Relaxed structures from a DFT study of SiH3(NEt2) adsorbed on Si(111), with one H on each top Si atom

They can include metastable forms and reference structures, such as a clean host or a free molecule. Learned potentials proposed many of the starting structures, and made any amorphous part.

A slab (C4H31NSi55), relaxed in r2SCAN+rVV10 with the first 27 atoms held:
91
Lattice="11.531 0 0 -5.7655 9.9862 0 0 0 31" pbc="T T F"
H 1.922 1.11 5
H 5.766 1.11 5
H 9.609 1.11 5
H 0 4.438 5
H 3.844 4.438 5
H 7.687 4.438 5
H -1.922 7.767 5
H 1.922 7.767 5
H 5.766 7.767 5
Si 1.922 1.11 6.496
Si 5.766 1.11 6.496
Si 9.609 1.11 6.496
Si 0 4.438 6.496
Si 3.844 4.438 6.496
Si 7.687 4.438 6.496
Si -1.922 7.767 6.496
Si 1.922 7.767 6.496
Si 5.766 7.767 6.496
Si 0 0 7.28
Si 3.844 0 7.28
Si 7.687 0 7.28
Si -1.922 3.329 7.28
Si 1.922 3.329 7.28
Si 5.766 3.329 7.28
Si -3.844 6.657 7.28
Si 0 6.657 7.28
Si 3.844 6.657 7.28
Si 0.002 0.001 9.629
Si 3.845 0.001 9.628
Si 7.69 0 9.626
Si -1.921 3.33 9.631
Si 1.923 3.328 9.629
Si 5.767 3.329 9.631
Si -0.002 6.657 9.628
Si 3.845 6.655 9.628
Si 7.687 6.656 9.631
Si 0.002 2.22 10.417
Si 3.846 2.219 10.418
Si 7.69 2.216 10.415
Si -1.921 5.548 10.423
Si 1.921 5.548 10.411
Si 5.766 5.547 10.424
Si -3.842 8.876 10.414
Si 0.004 8.877 10.409
Si 3.846 8.874 10.41
Si 0.003 2.219 12.77
Si 3.847 2.219 12.771
Si 7.692 2.214 12.766
Si -1.923 5.549 12.778
Si 1.922 5.549 12.76
Si 5.764 5.546 12.779
Si -3.841 8.878 12.764
Si 0.007 8.88 12.757
Si 3.847 8.872 12.759
Si 1.926 1.109 13.531
Si 5.77 1.107 13.531
Si 9.615 1.101 13.525
Si 0.003 4.439 13.529
Si 3.837 4.438 13.532
Si 7.687 4.43 13.529
Si -1.913 7.775 13.521
Si 1.925 7.766 13.524
Si 5.77 7.769 13.529
H 1.925 1.105 15.027
H 5.775 1.095 15.027
H 9.623 1.079 15.018
H 0.018 4.445 15.026
H 3.81 4.438 15.025
H 7.682 4.4 15.021
H -1.895 7.804 15.015
H 1.924 7.767 15.02
H 5.767 7.791 15.024
H -3.72 6.539 16.348
H -2.207 5.676 16.507
H -1.767 3.416 16.563
H 5.747 3.432 16.729
H 8.345 2.392 16.789
H 5.502 5.84 16.777
C -3.066 6.056 17.08
C 9.147 2.916 17.313
Si 6.067 4.673 17.498
H -2.033 7.888 17.593
N 7.746 4.945 17.685
H 9.77 2.173 17.816
C -2.592 7.093 18.091
C 8.57 3.916 18.31
H -3.444 7.538 18.607
H 5.395 4.513 18.818
H -1.937 6.647 18.842
H -2.151 4.393 18.873
H 7.964 3.384 19.051

A slab (C4H31NSi55), relaxed in r2SCAN+rVV10 with the first 27 atoms held:
91
Lattice="11.531 0 0 -5.7655 9.9862 0 0 0 31" pbc="T T F"
H 1.922 1.11 5
H 5.766 1.11 5
H 9.609 1.11 5
H 0 4.438 5
H 3.844 4.438 5
H 7.687 4.438 5
H -1.922 7.767 5
H 1.922 7.767 5
H 5.766 7.767 5
Si 1.922 1.11 6.496
Si 5.766 1.11 6.496
Si 9.609 1.11 6.496
Si 0 4.438 6.496
Si 3.844 4.438 6.496
Si 7.687 4.438 6.496
Si -1.922 7.767 6.496
Si 1.922 7.767 6.496
Si 5.766 7.767 6.496
Si 0 0 7.28
Si 3.844 0 7.28
Si 7.687 0 7.28
Si -1.922 3.329 7.28
Si 1.922 3.329 7.28
Si 5.766 3.329 7.28
Si -3.844 6.657 7.28
Si 0 6.657 7.28
Si 3.844 6.657 7.28
Si 3.845 0.002 9.626
Si 7.689 -0.001 9.631
Si -1.922 3.329 9.629
Si 1.922 3.331 9.628
Si 5.768 3.329 9.629
Si -3.842 6.657 9.628
Si 0.001 6.658 9.63
Si 3.843 6.658 9.631
Si 5.765 9.984 9.628
Si 0.002 2.217 10.408
Si 3.844 2.221 10.412
Si 7.689 2.218 10.419
Si -1.921 5.548 10.416
Si 1.922 5.548 10.422
Si 5.767 5.547 10.414
Si -3.84 8.877 10.41
Si 0 8.878 10.415
Si 3.845 8.876 10.424
Si 0.003 2.216 12.755
Si 3.844 2.223 12.762
Si 7.69 2.218 12.772
Si -1.92 5.548 12.767
Si 1.92 5.55 12.776
Si 5.77 5.547 12.765
Si -3.835 8.878 12.759
Si -0.001 8.881 12.765
Si 3.846 8.874 12.779
Si 1.924 1.11 13.524
Si 5.762 1.113 13.528
Si 9.617 1.111 13.529
Si -0.002 4.429 13.525
Si 3.847 4.44 13.528
Si 7.69 4.437 13.531
Si -1.917 7.766 13.53
Si 1.915 7.771 13.531
Si 5.779 7.766 13.522
H 1.921 1.11 15.02
H 5.745 1.123 15.022
H 9.638 1.127 15.025
H -0.017 4.404 15.019
H 3.861 4.432 15.025
H 7.689 4.441 15.027
H -1.921 7.768 15.026
H 1.883 7.775 15.025
H 5.816 7.761 15.016
H 3.816 8.739 16.324
H 2.081 5.495 16.531
H 3.856 7.002 16.537
H 7.807 0.402 16.733
H 0.485 6.213 16.758
H 0.036 9.042 17.014
C 3.729 7.951 17.078
C 1.339 5.778 17.281
N 2.393 8.004 17.65
H 5.823 8.024 17.634
Si 1.373 9.375 17.586
H 1.008 4.867 17.784
C 4.842 8.112 18.106
C 1.916 6.777 18.278
H 4.778 9.091 18.586
H 2.733 6.315 18.844
H 4.777 7.351 18.885
H 1.102 9.964 18.929
H 1.151 7.032 19.02

A slab (C4H31NSi55), relaxed in r2SCAN+rVV10 with the first 27 atoms held:
91
Lattice="11.531 0 0 -5.7655 9.9862 0 0 0 31" pbc="T T F"
H 1.922 1.11 5
H 5.766 1.11 5
H 9.609 1.11 5
H 0 4.438 5
H 3.844 4.438 5
H 7.687 4.438 5
H -1.922 7.767 5
H 1.922 7.767 5
H 5.766 7.767 5
Si 1.922 1.11 6.496
Si 5.766 1.11 6.496
Si 9.609 1.11 6.496
Si 0 4.438 6.496
Si 3.844 4.438 6.496
Si 7.687 4.438 6.496
Si -1.922 7.767 6.496
Si 1.922 7.767 6.496
Si 5.766 7.767 6.496
Si 0 0 7.28
Si 3.844 0 7.28
Si 7.687 0 7.28
Si -1.922 3.329 7.28
Si 1.922 3.329 7.28
Si 5.766 3.329 7.28
Si -3.844 6.657 7.28
Si 0 6.657 7.28
Si 3.844 6.657 7.28
Si 0 0 9.63
Si 3.844 0 9.629
Si 7.689 0 9.63
Si -1.921 3.328 9.629
Si 1.923 3.328 9.63
Si 5.766 3.329 9.631
Si 0 6.66 9.624
Si 3.846 6.657 9.63
Si 7.685 6.656 9.629
Si 0.002 2.219 10.419
Si 3.845 2.217 10.419
Si 7.688 2.219 10.419
Si -1.92 5.549 10.407
Si 1.92 5.55 10.409
Si 5.767 5.546 10.425
Si -3.843 8.875 10.414
Si 0.001 8.877 10.414
Si 3.846 8.876 10.418
Si 0.002 2.22 12.772
Si 3.845 2.221 12.772
Si 7.691 2.219 12.772
Si 5.764 5.543 12.781
Si -1.917 5.551 12.754
Si 1.921 5.551 12.755
Si -3.843 8.873 12.765
Si 0.003 8.876 12.764
Si 3.846 8.875 12.771
Si 1.925 1.104 13.527
Si 5.768 1.107 13.53
Si 9.613 1.108 13.533
Si 0.002 4.443 13.523
Si 3.832 4.44 13.53
Si 7.7 4.441 13.526
Si -1.919 7.766 13.525
Si 1.923 7.765 13.53
Si 5.768 7.764 13.535
H 1.926 1.091 15.023
H 5.774 1.091 15.027
H 9.612 1.109 15.03
H 7.745 4.449 15.02
H -0.006 4.457 15.019
H 3.779 4.456 15.025
H -1.919 7.76 15.022
H 1.922 7.762 15.025
H 5.77 7.77 15.031
H 5.674 3.479 16.112
H 3.835 2.241 16.562
H 1.611 3.371 16.61
H 5.895 5.09 16.774
C 5.569 4.078 17.03
H 2.143 5.864 17.192
N 4.158 4.122 17.384
H 1.595 1.872 17.546
C 3.527 2.811 17.453
C 2.012 2.879 17.498
H 4.385 6.658 17.638
H 7.52 3.508 17.761
Si 3.41 5.575 17.916
C 6.484 3.504 18.106
H 3.889 2.243 18.322
H 6.22 2.474 18.349
H 1.657 3.421 18.379
H 6.425 4.097 19.021
H 3.076 5.6 19.37

A slab (C4H31NSi55), relaxed in r2SCAN+rVV10 with the first 27 atoms held:
91
Lattice="11.531 0 0 -5.7655 9.9862 0 0 0 31" pbc="T T F"
H 1.922 1.11 5
H 5.766 1.11 5
H 9.609 1.11 5
H 0 4.438 5
H 3.844 4.438 5
H 7.687 4.438 5
H -1.922 7.767 5
H 1.922 7.767 5
H 5.766 7.767 5
Si 1.922 1.11 6.496
Si 5.766 1.11 6.496
Si 9.609 1.11 6.496
Si 0 4.438 6.496
Si 3.844 4.438 6.496
Si 7.687 4.438 6.496
Si -1.922 7.767 6.496
Si 1.922 7.767 6.496
Si 5.766 7.767 6.496
Si 0 0 7.28
Si 3.844 0 7.28
Si 7.687 0 7.28
Si -1.922 3.329 7.28
Si 1.922 3.329 7.28
Si 5.766 3.329 7.28
Si -3.844 6.657 7.28
Si 0 6.657 7.28
Si 3.844 6.657 7.28
Si 0 0 9.631
Si 3.844 -0.001 9.629
Si -1.921 3.329 9.629
Si 1.921 3.329 9.63
Si 5.764 3.327 9.625
Si -3.844 6.657 9.629
Si 0 6.657 9.63
Si 3.843 6.659 9.63
Si 1.924 9.985 9.629
Si 0 2.219 10.418
Si 3.843 2.218 10.414
Si 7.686 2.219 10.408
Si -1.922 5.548 10.419
Si 1.922 5.548 10.418
Si 5.765 5.544 10.409
Si -3.842 8.877 10.417
Si 0.002 8.876 10.414
Si 3.845 8.877 10.424
Si -0.001 2.22 12.771
Si 3.843 2.219 12.765
Si 7.684 2.22 12.755
Si -1.922 5.548 12.772
Si 1.923 5.548 12.77
Si 5.764 5.543 12.756
Si -3.844 8.875 12.768
Si 0.004 8.877 12.765
Si 3.85 8.875 12.779
Si 1.923 1.109 13.529
Si 5.766 1.11 13.526
Si 9.603 1.115 13.525
Si 0.001 4.439 13.533
Si 3.845 4.437 13.53
Si 7.684 4.435 13.525
Si -1.918 7.77 13.527
Si 1.925 7.767 13.534
Si 5.772 7.754 13.527
H 1.931 1.117 15.026
H 5.771 1.112 15.022
H 9.578 1.146 15.02
H 0.001 4.438 15.029
H 3.847 4.436 15.025
H 7.677 4.422 15.021
H 5.788 7.705 15.022
H -1.91 7.779 15.023
H 1.919 7.767 15.031
H 5.613 9.812 16.199
H -3.67 6.389 16.611
H -3.918 8.871 16.613
H 4.109 9.078 16.729
H 5.486 5.481 17.101
C 5.118 9.339 17.061
N 5.836 8.111 17.375
H 3.577 6.917 17.485
C -3.492 6.972 17.516
C -4.253 8.285 17.482
H -2.422 7.165 17.592
Si 5 6.681 17.832
H 10.255 1.248 17.888
C 10.799 0.356 18.205
H 7.755 6.362 18.378
H -3.991 8.876 18.372
H 0.259 0.672 18.536
H 4.511 9.909 19.061
H 5.082 6.348 19.284
